Simulation summary

* BaMnIrO$_6$ (space group P$\bar{3}$1c): r2SCAN+U mass per unit volume 6.13 g/cm3, energy above the convex hull of competing phases -24 meV atom⁻¹
* C15 CeNi$_2$: PBE compression modulus 121 GPa